DFT results

1. MgCdTe2 (space group P3m1), (11-20) surface, 4.6 Å film: r2SCAN electron affinity (EA) 3.01 eV
2. rhombohedral Ti4C3N (space group R-3m, No. 166), (11-20) surface plane, 4.5 Å thick film: BLYP workfunction 3.33 eV
3. rhombohedral Li2NbOsO6 (space group R-3, No. 148): LDA magnetic moment per atom 0.00 Bohr magnetons per atom
4. Pb2Sn2S3Se (space group P1), neutral Pb vacancy (next to 5 S and 1 Se), 32-atom cell: PBEsol average outward movement of the atoms coordinating the defect site 0.103 Å, largest host-atom relaxation distance 0.172 Å
5. beta-bismuth monoiodide (space group C2/m, No. 12): PBE+D3(BJ) formation energy per atom -0.50 eV atom⁻¹; vs experimental value: formation enthalpy -13.33 kcal/mol (298 K)
6. rhombohedral MgAu2PbSn2 (space group R3m, No. 160): r2SCAN formation energy per atom -0.25 eV atom⁻¹
7. MoS2, Nb substituting for Mo in a sheet, 1 in 12: r2SCAN+D3(BJ)-ATM electron affinity (EA) 6.00 eV
8. monoclinic ordered Ta1.5Nb0.5O5 (space group Cm, No. 8): SevenNet-l3i5 (machine-learned potential) mixing enthalpy with respect to Cmmm Ta2O5 and Cmmm Nb2O5 -0.620 meV atom⁻¹
9. PbSn2O3 (space group P4/nmm), Bi substituting for Sn (site 2 of 2), 1 in 8: rev-vdW-DF2 substitutional energy 1.40 eV
10. tetragonal Fe6CoPt (space group P4/mmm, No. 123), substitutional Al impurity at the Co site, substitution level 1/4: PBEsol N(E) within ~0.4 eV of E_F 0.814 states/eV per atom, electron spin polarization in an energy window around E_F -36.33 %, M_tot per cell 69.25 μ_B, largest atomic spin magnetic moment 2.667 μ_B
11. Ta5NbC2N (space group P1): MACE-MPA-0 (machine-learned potential) arithmetic mean of the Voigt and Reuss shear moduli 105.8 GPa, Young's modulus E in the Hill approximation 281.5 GPa, maximum zone-centre phonon frequency ω_max of the modelled cell 613.8 cm-1, mixing enthalpy with respect to Cm Ta5NbN3 and Cm Ta5NbC3 11.76 meV atom⁻¹, Poisson's ratio (Voigt–Reuss–Hill average) 0.331, v_L (polycrystal) 5.509 km s⁻¹
12. LiPd (space group P-6m2): rSCAN N(E) within ~0.4 eV of E_F 0.297 states/eV per atom
13. GaSbSe2Te (space group R3m), sheet, 1 layer: PBE+D3 (remark: doubtful: it includes the strain energy of another functional's geometry) formation energy per atom -0.20 eV atom⁻¹
14. rhombohedral ordered BiIn0.5Ga0.5O3 (space group R3, No. 146): SevenNet-0 (machine-learned potential) bulk elastic modulus 136 GPa
15. monoclinic BiSb3Se2Te4 (space group Pm, No. 6): PBE+D3(BJ) cell parameter a 7.312 Å, unit-cell parameter b 4.217 Å, c lattice constant 10.06 Å, mass per unit volume 6.856 g/cm³, ⟨d_NN⟩ 2.942 Å, conventional-cell β 104.0 deg
16. orthorhombic ordered Sc0.6Al0.2In0.2N (space group Cmcm, No. 63): PBEsol (remark: doubtful) hole effective mass (harmonic mean over directions) 0.495 m_0
17. rhombohedral vanadium sesquioxide, neutral vacancy on the O sublattice, calculated in a cell of 40 atoms: PBEsol N(E) within ~0.4 eV of E_F 0.555 states/eV per atom, electron spin polarization in an energy window around E_F 18.07 %, M_tot per cell 16.39 μ_B, largest atomic spin magnetic moment 0.873 μ_B
18. MnP-type CrP (space group Pnma), (100) surface, 5.3 Å film: r2SCAN (remark: doubtful: it includes the strain energy of another functional's geometry) surface energy σ 2.69 J m⁻²
19. orthorhombic Ti4CS (space group F222, No. 22): PBE cell parameter a 6.309 Å, unit-cell parameter b 6.313 Å, c lattice constant 9.317 Å, mass per unit volume 4.216 g/cm³, ⟨d_NN⟩ 2.151 Å, average distance d_avg from S to the 6 nearest atoms 2.267 Å
20. tetragonal LaEuVPO8 (space group I-4m2, No. 119): HSE06 largest atomic spin magnetic moment 5.936 μ_B
21. orthorhombic NbMo3Se8 (space group Pmm2, No. 25): r2SCAN (remark: doubtful) N(E) within ~0.4 eV of E_F 0.256 states/eV per atom
22. trigonal PdNi2 (space group P-3m1, No. 164): PBE cell parameter a 2.640 Å, c lattice constant 6.258 Å, mass per unit volume 9.836 g/cm³, ⟨d_NN⟩ 2.513 Å, shortest interatomic distance 2.449 Å
23. Al3GaSb4 (space group P-43m): revPBE V/N 31.0 Å³ per atom
24. MgAl2, (11-20) thin film, ~7 Å slab cut parallel to {110} of the cubic parent structure, with Sn occupying the outermost Al sites: PW91 workfunction 3.62 eV